Task: estimate the r2SCAN+rVV10 result for F2 O2 U1 (R-3m).
Answer: calculated E_g^dir 2.72 eV

Q: What does HSE give for Sn2P2S6 (Pc)?
A: The calculated E_g^dir is 2.73 eV.

Q: What does HSE give for CaSnSe2 (R-3m)?
A: The calculated E_g^dir is 1.44 eV.

Q: What does HSE give for Ba2 O6 W1 Yb1 (Fm-3m)?
A: The calculated E_g^dir is 0.72 eV.

Task: estimate the HSE result for cubic Pb2ScTaO6.
Answer: calculated E_g^dir 3.65 eV, volumetric mass density 9.13 g/cm³ and signed distance to the hull of all other phases (positive above) 51 meV/atom

Task: estimate the HSE result for F2 Ge1 (Pnma).
Answer: calculated E_g^dir 5.72 eV

Q: What does HSE give for C2 La1 Li1 O6 (C2/c)?
A: The calculated E_g^dir is 7.03 eV.

Q: What does HSE give for As3 Mg4 Na1 (R-3m)?
A: The calculated E_g^dir is 1.63 eV.

Task: estimate the HSE result for As1 Cs2 Cu1 (Cmcm).
Answer: calculated E_g^dir 1.77 eV

Task: estimate the HSE06+D3 result for F3 K1 Pb1 (R3c).
Answer: calculated E_g^dir 5.71 eV, volumetric mass density 5.30 g/cm³ and signed distance to the hull of all other phases (positive above) 16 meV/atom

Q: What does HSE give for Cs2 F9 Sb1 Tl4 (P1)?
A: The calculated E_g^dir is 4.41 eV.

Task: estimate the r²SCAN result for Be1 H4 Li2 (P2_1/c).
Answer: calculated E_g^dir 4.94 eV

Task: estimate the GGA-PBE result for 12R-Cs2NaFeF6 (R-3m).
Answer: calculated E_g^dir 1.60 eV

Task: estimate the HSE result for ordered Na3.5Li0.5GeO4 (P1).
Answer: calculated E_g^dir 4.86 eV

Task: estimate the GGA-PBE result for 1:2 ordered perovskite Ba3MgNb2O9.
Answer: calculated E_g^dir 3.03 eV

Task: estimate the r2SCAN+rVV10 result for As2 Ni1 O6 (P-31m).
Answer: calculated E_g^dir 3.04 eV

Q: What does HSE give for Cs2Se (P4/mmm)?
A: The calculated E_g^dir is 1.51 eV.

Q: What does HSE give for Mo1 O8 V2 (P1)?
A: The calculated E_g^dir is 4.31 eV.

Q: What does HSE give for Ag1 F6 Tl1 (P-1)?
A: The calculated E_g^dir is 3.00 eV.

Task: estimate the r2SCAN+U result for Mn1 O6 Sr2 Tc1 (P-3m1).
Answer: calculated E_g^dir 1.05 eV

Q: What does HSE give for Cl2 I2 Th1 (Imma)?
A: The calculated E_g^dir is 3.76 eV.

Q: What does HSE give for Ag1 Cd1 Cs1 Se2 (Cmme)?
A: The calculated E_g^dir is 2.84 eV.

Task: estimate the HSE result for SmErCl6 (P-3) (remark: 4f levels left out).
Answer: calculated E_g^dir 5.33 eV

Q: What does HSE give for Cs1 Ho1 S2 (I4/mcm) (remark: 4f levels left out)?
A: The calculated E_g^dir is 3.53 eV.